Calculated properties

* silicon, vacancy–vacancy defect pair (V_Si–V_Si), charge +1, spin 1/2, about C2h symmetry, nucleus: Si with 4 Si at 2.35 to 2.37 Å, 3.8 Å from the atom with the most spin, mean of 2 alike: HSE06 (remark: the ground state is unsure; not the lowest state that a search found; the isotropic part lacks core polarization) principal ²⁹Si hyperfine value (smallest in size) -17.2 MHz, principal ²⁹Si hyperfine value (middle in size) -17.8 MHz, principal ²⁹Si hyperfine value (largest in size) -25.2 MHz